Calculated properties

PBEsol run on SrY2O4 (space group Pnma), temperature: 300 finished: κL along the c axis at 300 K from the phonon BTE with PBEsol = 2.62 W/m·K; vs experimental value: thermal conductivity 7.6 W/(m K) (polycrystal, 300 K, 98.8% dense, laser flash)
r2SCAN run on NdMn2Si2 (space group I4/mmm) finished: shear elastic modulus = 69 GPa, Young's modulus of elasticity = 165 GPa